Calculated properties

TiCoAl2 (#123) / r2SCAN / ΔEf -0.49 eV/atom
C (#12), ε_[100] = -0.5%, uniaxial / LDA / calculated lowest direct band-gap energy E_dir 4.568 eV [experiment: unstrained C (diamond, Fd-3m): smallest direct gap 7.02 eV (single crystal, 295 K, type IIb, optical)]